compound, symmetry, system, functional, remark, result
Na₃BN₂, No. 14, "neutral missing Na atom (v_Na) (4-fold site), pure-element reservoirs, 24-atom supercell", DFT (PBEsol), -, defect formation energy 2.48 eV
NaCl-type YSe, -, "neutral H interstitial (Hᵢ), supercell of 32 atoms", r2SCAN meta-GGA, -, density of states within about 0.4 eV of the Fermi energy 0.483 states/eV per atom
InSbSeTe₂, No. 160, -, PET-OMAD-S+D3(BJ) (machine-learned potential), -, mean atomic volume 27.1 Å³/atom
AgCu₄Al₅, No. 8, "neutral missing Cu atom (v_Cu) (next to 2 Ag, 7 Al and 3 Cu), supercell of 30 atoms", r2SCAN meta-GGA, -, density of states within about 0.4 eV of the Fermi energy 0.199 states/eV per atom
PtS₂, No. 205, -, DFT (PBEsol), -, density of states within about 0.4 eV of the Fermi energy 0.636 states/eV per atom
K₂AgAuO₄, No. 2, -, HSE06 hybrid DFT, doubtful: it includes the strain energy of another functional's geometry, formation energy referenced to the P21/c phases of KAgO₂ and KAuO₂ -1.234 meV atom⁻¹
LiAg₃Cl₄, No. 221, -, DFT (PBEsol), -, mean atomic volume 19.7 Å³/atom
FeBiI, No. 31, "(100) slab, film thickness 5.6 Å", DFT (PBEsol), -, mean nearest-neighbour (NN) spacing 2.516 angstrom; film thickness (nucleus to nucleus) 3.834 angstrom; shortest nearest-neighbor distance 2.431 angstrom